Simulation summary

Calculations on DMAC (AlMe2Cl) on bare Pd(111) (associative (non-dissociative) adsorption at 0.95 nm⁻²) with rev-vdW-DF2 (remark: the same calculation in r2SCAN+rVV10 missed its lab check; partly dissociated, with a bond stretched by over 18%) yield an adsorption energy relative to ½ [AlMe2Cl]2 of -1.25 eV. Calculations on S trapped at a vacancy of Ir in IrAl (space group Pm-3m) with DFT (r2SCAN) (remark: not checked against measurements; the real crystal is probably full of vacancies, unlike this ideal one; the small cell strains the interstitial, raising its energy) yield a log10 of the vacancy concentration per host atom required to trap 50% of the S at 100 °C of -50.6, a log10 of the vacancy concentration per host atom required to trap 50% of the S at 400 °C of -28.3 and a log10 of the vacancy concentration per host atom required to trap 50% of the S at 800 °C of -18.0.